CsLaS$_2$O$_8$ (space group P-3m1) | r2SCAN (remark: doubtful) | reciprocal of the direction-averaged inverse hole effective mass: 2.851 m_e
LiZrPtIn (space group F-43m) | WC | reciprocal of the direction-averaged inverse hole effective mass: 0.741 m_e
Sc$_2$Hf$_2$O$_7$ (space group C2/m) | PBEsol | reciprocal of the direction-averaged inverse hole effective mass: 1.875 m_e
AsNbO4 (space group I41/a) | r2SCAN+rVV10 | reciprocal of the direction-averaged inverse hole effective mass: 0.979 m_e